Computed values

compound  symmetry  system  method  result
Ge1 Si2 Sn1  P3m1  -  DFT (PBEsol)  density of electronic states g(E) within roughly 0.2 eV on either side of the Fermi level 0.048 states/eV per atom
Ge1 Sn1  P-3m1  +1.6% biaxial strain in the (0001) plane, other dimensions held  DFT (r2SCAN)  density of electronic states g(E) within roughly 0.2 eV on either side of the Fermi level 0.175 states/eV per atom; ⟨v_F⟩ 4.200 10⁵ m/s; strain energy 4.740 meV/atom; mean in-plane stress (negative in compression) 1.734 GPa
inverse Heusler Mn2FeGa  F-43m  -3% biaxial strain in the (001) plane, other dimensions held  HSE12  density of electronic states g(E) within roughly 0.2 eV on either side of the Fermi level 0.302 states/eV per atom; spin polarisation near the Fermi level -35.91 %; maximum site-projected spin moment 4.368 μ_B
Cr6O  P-31m  -  DFT (r2SCAN)  density of electronic states g(E) within roughly 0.2 eV on either side of the Fermi level 1.005 states/eV per atom
Zr2N2Te  P63/mmc  +2% biaxial strain in the (0001) plane, other dimensions held  DFT (PBEsol)  density of electronic states g(E) within roughly 0.2 eV on either side of the Fermi level 0.126 states/eV per atom; strain energy 14.05 meV/atom; mean in-plane stress (negative in compression) 6.539 GPa
Ti3Pd5  P4/mmm  -0.8% biaxial strain in the (110) plane  DFT (PBEsol)  density of electronic states g(E) within roughly 0.2 eV on either side of the Fermi level 0.645 states/eV per atom; strain energy 2.101 meV/atom; mean in-plane stress (negative in compression) -2.934 GPa
CuAl2-type In2Cu  I4/mcm  -  DFT (PBEsol)  density of electronic states g(E) within roughly 0.2 eV on either side of the Fermi level 0.382 states/eV per atom
Ir3 Ru3 W2  Amm2  -  optB86b-vdW  density of electronic states g(E) within roughly 0.2 eV on either side of the Fermi level 0.535 states/eV per atom
TiNbSi4  F222  -  rev-vdW-DF2  density of electronic states g(E) within roughly 0.2 eV on either side of the Fermi level 0.268 states/eV per atom
CdPb3Te4  Pmm2  on the lattice of CdHg3Te4  DFT (LDA)  density of electronic states g(E) within roughly 0.2 eV on either side of the Fermi level 0.425 states/eV per atom
Al2 Ni1 Pd1 Ta2  C2/m  -  r2SCAN+rVV10  density of electronic states g(E) within roughly 0.2 eV on either side of the Fermi level 0.711 states/eV per atom
C1 Hf2 O1  P4/mmm  -  r2SCAN-L  density of electronic states g(E) within roughly 0.2 eV on either side of the Fermi level 0.338 states/eV per atom; ⟨v_F⟩ 7.832 10⁵ m/s